First-principles data

## LaOS (Cmce, #64)
r²SCAN results
high-frequency dielectric constant: 5.33
ionic dielectric constant: 9.95
n: 2.31
birefringence magnitude: 0.235
normal-incidence reflectance below the band gap: 0.157
optical polarizability: 8.28 Å³ per formula unit

## YTiSbO$_{6}$ (P-31c, #163), T = 600 K
r²SCAN results
frequency below which phonons contribute 50% of κ$_{L}$ in 100 nm grains: 79 cm^-1
frequency below which phonons contribute 90% of κ$_{L}$ in 100 nm grains: 237 cm^-1

## Sr$_{6}$Mn$_{5}$O$_{15}$ (R32, #155)
HSE results
high-frequency dielectric constant: 4.29
n: 2.07
birefringence magnitude: 0.324
normal-incidence reflectance below the band gap: 0.122
optical polarizability: 41.8 Å³ per formula unit

## hexagonal ZnIn$_{2}$S$_{4}$ (P-3m1, #164)
r2SCAN + spin-orbit coupling results
remark: The undoped crystal's own electrons and holes change the coefficient by 10 μV/K or more up to 10¹⁹ per cm³ at 600 K and up to 10²⁰ at 900 K, and the second set's often at heavier doping and lower temperature too. Those values, of which some even have their sign reversed, hang on the gap, and on giving electrons and holes the same relaxation time. r2SCAN usually makes a gap too narrow. HSE06 gives these bands a gap of 1.00 eV
intrinsic σ/τ at 300 K: 0.00014 ×10¹⁸ per Ω m s
intrinsic σ/τ at 600 K: 0.048 ×10¹⁸ per Ω m s
intrinsic σ/τ at 900 K: 0.37 ×10¹⁸ per Ω m s

## Zn$_{2}$GaO$_{2}$N (Cmc2$_{1}$, #36)
r²SCAN results
high-frequency dielectric constant: 4.70
ionic dielectric constant: 5.01
n: 2.17
birefringence magnitude: 0.040
normal-incidence reflectance below the band gap: 0.136
optical polarizability: 9.26 Å³ per formula unit

## eta-carbide-type Ti$_{3}$Zn$_{3}$O
r²SCAN results
unscreened plasma energy ħω_pl: 2.1 eV
Fermi velocity v$_{F}$ (rms): 0.17 ×10⁶ m/s
electronic density of states N(E$_{F}$) for both spin directions: 0.76 per eV per atom
electron–phonon coupling constant λ: 0.58
transport electron-phonon coupling constant: 0.58
phonon energy at which the cumulative transport electron-phonon coupling reaches half its total: 23 meV

## RbSmSe2 (R-3m), electrons
r2SCAN + spin-orbit coupling results
Seebeck coefficient at 600 K and a carrier concentration of 1e+18 cm⁻³: -623 μV K⁻¹
Seebeck coefficient at 600 K and a carrier concentration of 1e+19 cm⁻³: -425 μV K⁻¹
Seebeck coefficient at 600 K and a carrier concentration of 1e+20 cm⁻³: -234 μV K⁻¹
Seebeck coefficient at 600 K and a carrier concentration of 1e+21 cm⁻³: -83 μV K⁻¹

## CuZnRhF$_{6}$ (P4$_{2}$nm, #102)
r²SCAN results
square root of the c-axis mean-square displacement (MSD) of F at 298 K: 0.105 angstrom
root mean square atomic displacement (F, ⊥ c, 298 K): 0.123 angstrom

## doubly ordered perovskite NaHoNiWO$_{6}$, T = 300 K
r2SCAN+U results
force from third-order IFCs as % of that from second-order IFCs at classical thermal displacements: 16
% of heat-carrying phonon scattering from 4ph processes: 5
coherence contribution to lattice thermal conductivity in percent: 9

## As$_{2}$O$_{3}$ (P2$_{1}$, #4)
r2SCAN and r2SCAN+rVV10 results
maximum polar-mode LO frequency ω$_{LO}$: 845 cm^-1

## ordered GeSe$_{0.25}$S$_{0.75}$ (Pm, #6)
r2SCAN + spin-orbit coupling results
remark: The undoped crystal's own electrons and holes change the coefficient by 10 μV/K or more up to 10¹⁹ per cm³ at 900 K, and the second set's often at heavier doping and lower temperature too. Those values hang on the gap, and on giving electrons and holes the same relaxation time. r2SCAN usually makes a gap too narrow. HSE06 gives these bands a gap of 1.05 eV
intrinsic electrical conductivity in the most conductive direction divided by the relaxation time at 600 K: 0.0072 ×10¹⁸ per Ω m s
intrinsic electrical conductivity in the most conductive direction divided by the relaxation time at 900 K: 0.18 ×10¹⁸ per Ω m s
undoped σ/τ along the second-best conducting axis at 600 K: 0.0043 ×10¹⁸ per Ω m s
undoped σ/τ along the second-best conducting axis at 900 K: 0.10 ×10¹⁸ per Ω m s
undoped conductivity-to-relaxation-time ratio in the third most conductive principal direction at 600 K: 0.00026 ×10¹⁸ per Ω m s
undoped conductivity-to-relaxation-time ratio in the third most conductive principal direction at 900 K: 0.0082 ×10¹⁸ per Ω m s

## alpha-MgSO$_{4}$, T = 300 K
r²SCAN results
frequency below which phonons contribute 50% of κ$_{L}$ in 100 nm grains: 130 cm^-1
frequency below which phonons contribute 90% of κ$_{L}$ in 100 nm grains: 241 cm^-1

## ordered Zr$_{0.5}$Ti$_{0.5}$O$_{2}$ (I4$_{1}$/a, #88), mobile holes (h⁺)
r2SCAN + spin-orbit coupling results
(PF/τ)_max (300 K): 16 ×10¹⁰ W/(m K² s)
(PF/τ)_max (600 K): 37 ×10¹⁰ W/(m K² s)
(PF/τ)_max (900 K): 42 ×10¹⁰ W/(m K² s)

## Na$_{5}$WO$_{4}$N (Cmc2$_{1}$, #36)
r²SCAN results
remark: signs depend on the cell's orientation
piezoelectric modulus e$_{15}$: 0.11 C/m²
piezoelectric modulus e$_{24}$: -0.11 C/m²
piezoelectric modulus e$_{31}$: 0.23 C/m²
piezoelectric modulus e$_{32}$: 0.04 C/m²
piezoelectric modulus e$_{33}$: -0.26 C/m²

## CuSiF$_{6}$ (P-1, #2)
r²SCAN results
remark: without LO-TO splitting
maximum zone-center phonon frequency (no LO-TO splitting): 801 cm^-1

## Ba3SnP3 (P21/c), at 300 K
r2SCAN+rVV10 results
lattice thermal conductivity: 0.77 W/(m·K)
lattice thermal conductivity κ$_{pure}$ of isotopically pure material: 0.77 W/(m·K)
polycrystalline lattice thermal conductivity (100 nm grain size): 0.63 W/(m·K)
lattice contribution to the thermal diffusivity: 0.62 mm²/s
C$_{V}$: 1.25 MJ/(m³ K)
heat-capacity-weighted anharmonic linewidth-to-frequency ratio in percent: 3.3

## AlCrF$_{6}$ (R-3, #148)
r2SCAN+U results
average volume per atom: 11.2 Å^3/atom

## I-AuBr
r2SCAN+rVV10 results
remark: has imaginary modes
min. phonon freq. (imag. as negative): -15 cm^-1
maximum phonon wavenumber: 244 cm^-1

## CdZnSi$_{2}$As$_{4}$ (I-4, #82), mobile holes (h⁺)
HSE06 + spin-orbit coupling results
Seebeck coefficient at 600 K and a carrier concentration of 1e+18 cm⁻³: 577 μV K⁻¹
Seebeck coefficient at 600 K and a carrier concentration of 1e+19 cm⁻³: 382 μV K⁻¹
Seebeck coefficient at 600 K and a carrier concentration of 1e+20 cm⁻³: 210 μV K⁻¹
Seebeck coefficient at 600 K and a carrier concentration of 1e+21 cm⁻³: 92 μV K⁻¹

## Mg$_{2}$GeSe$_{4}$ (I-42m, #121), T = 600 K
r2SCAN+rVV10 results
frequency at 50% cumulative lattice thermal conductivity: 37 cm^-1
frequency at 90% cumulative lattice thermal conductivity: 109 cm^-1

## Cu$_{2}$Ga$_{2}$Te$_{3}$Se (C2, #5), electron transport
r2SCAN + spin-orbit coupling results
remark: The undoped crystal's own electrons and holes change the coefficient by 10 μV/K or more up to 10¹⁸ per cm³ at 900 K, and the second set's often at heavier doping and lower temperature too. Those values hang on the gap, and on giving electrons and holes the same relaxation time. r2SCAN usually makes a gap too narrow. HSE06 gives these bands a gap of 1.19 eV
(PF/τ)_max (300 K): 6.3 ×10¹⁰ W/(m K² s)
(PF/τ)_max (600 K): 24 ×10¹⁰ W/(m K² s)
(PF/τ)_max (900 K): 44 ×10¹⁰ W/(m K² s)

## SrP2O6 (P21/c)
r²SCAN results
Fröhlich coupling constant α for electrons: 3.19
binding energy of the electron polaron: 169 meV
polaron effective mass m*$_{p}$ (electron): 1.0 m0
hole–LO-phonon Fröhlich coupling α$_{h}$: 13.3
average longitudinal optical (LO) phonon energy: 51 meV

## Rb2MnCl4 (I4/mmm)
r2SCAN+U+rVV10 results
Rb-projected mean phonon frequency: 68 cm^-1
Mn-projected mean phonon frequency: 158 cm^-1
Cl-projected mean phonon frequency: 140 cm^-1

## Bi$_{14}$Mo$_{5}$O$_{36}$ (C2, #5)
r²SCAN results
average longitudinal optical (LO) phonon energy: 44 meV

## Rb$_{2}$SnSbH (P2$_{1}$/m, #11), T = 300 K
r2SCAN+rVV10 results
frequency at 50% cumulative lattice thermal conductivity: 29 cm^-1
frequency at 90% cumulative lattice thermal conductivity: 64 cm^-1

## trirutile Ta$_{2}$VO$_{6}$
r2SCAN+U results
maximum phonon wavenumber: 850 cm^-1
mean phonon frequency: 368 cm^-1
Debye temperature θ$_{D}$ from the average phonon frequency: 705 K
maximum phonon gap width Δω$_{max}$: 0 cm^-1
energy of zero-point lattice vibrations: 68.4 meV per atom
gravimetric heat capacity at constant volume (298 K): 0.333 J/g·K

## LaIr2Si2 (I4/mmm)
r²SCAN results
average on-site IFC (La): 127 N/m
average on-site IFC (Ir): 253 N/m
average on-site IFC (Si): 190 N/m

## SrSnWO$_{6}$ (P-31c, #163)
r²SCAN results
static relative permittivity: 15.8

## PdSiSe$_{3}$ (C2/m, #12), mobile holes (h⁺)
r2SCAN + spin-orbit coupling results
remark: The undoped crystal's own electrons and holes change the coefficient by 10 μV/K or more up to 10¹⁸ per cm³ at 900 K, and the second set's often at heavier doping and lower temperature too. Those values hang on the gap, and on giving electrons and holes the same relaxation time. r2SCAN usually makes a gap too narrow. HSE06 gives these bands a gap of 1.82 eV
Seebeck coefficient at 300 K and a carrier concentration of 1e+18 cm⁻³: 593 μV K⁻¹
Seebeck coefficient at 300 K and a carrier concentration of 1e+19 cm⁻³: 396 μV K⁻¹
Seebeck coefficient at 300 K and a carrier concentration of 1e+20 cm⁻³: 220 μV K⁻¹
Seebeck coefficient at 300 K and a carrier concentration of 1e+21 cm⁻³: 107 μV K⁻¹

## SrSn2Cl6·5H2O (C2/c)
r2SCAN+rVV10 results
Cl rms displacement from equilibrium along a, ⟨u_a²⟩^(1/2), at 298 K: 0.159 angstrom
square root of the b-axis mean-square displacement of Cl at 298 K: 0.165 angstrom
square root of the c-axis mean-square displacement (MSD) of Cl at 298 K: 0.161 angstrom

## SrHCl (P4/nmm, #129), T = 600 K
r²SCAN results
intragrain lattice thermal conductivity along a for a grain size of 100 nm: 1.9 W/(m·K)
b-axis κ$_{ph}$ within one 100 nm crystallite: 1.9 W/(m·K)
lattice contribution to the thermal conductivity along c within one grain of size 100 nm: 1.3 W/(m·K)

## MgZnZrO$_{4}$ (Imma, #74), T = 300 K
r²SCAN results
frequency below which phonons contribute 50% of κ$_{L}$ in 100 nm grains: 91 cm^-1
frequency below which phonons contribute 90% of κ$_{L}$ in 100 nm grains: 248 cm^-1